{"formula": "InGaSe3", "sg": "C2/m", "case": "sheet, 2 layers", "xc": "PBEsol+D3(BJ)", "CBM depth below vacuum [eV]": 5.12}
{"formula": "In3Ga2As5 (100)", "sg": "C2", "case": "18.7 Å film", "xc": "LDA", "CBM depth below vacuum [eV]": 3.95}
{"formula": "lead monotelluride", "case": "(11-20)-cut slab, about 11 Å thick", "xc": "HISS", "CBM depth below vacuum [eV]": 4.30}
{"formula": "Ba4PbAt4", "sg": "C2/m", "case": "(110) surface, 9.6 Å film", "xc": "PBEsol", "CBM depth below vacuum [eV]": 2.55}
{"formula": "Hf2ZrSnS8", "sg": "Pm", "case": "sheet, 1 layer", "xc": "r²SCAN+D3(BJ)", "CBM depth below vacuum [eV]": 5.58}
{"formula": "Ag3SiTe4", "sg": "I-42m", "case": "(100) surface, 12.3 Å film", "xc": "HSE06", "CBM depth below vacuum [eV]": 4.44}
{"formula": "Sn3ZnO4", "sg": "Amm2", "case": "two-dimensional crystal, 2 layers", "xc": "rVV10", "remark": "doubtful", "CBM depth below vacuum [eV]": 3.16}
{"formula": "KFeMo2O8", "sg": "P-3m1", "case": "(10-10) surface, 9.8 Å film", "xc": "LDA+U", "CBM depth below vacuum [eV]": 4.85}